DFT results

compound, symmetry, case, method, remark, result
AlPSiS, -, "neutral Si-site vacancy in a sheet, 48-atom supercell", GGA-PBEsol, doubtful, electron affinity χ 5.52 eV
perovskite CuSeO3, No. 62, "Te at the Se position, 25% Te-doped", PBEsol+D3(BJ), -, net spin magnetisation per cell 4 μB; highest spin magnetic moment among all atomic sites 0.591 μB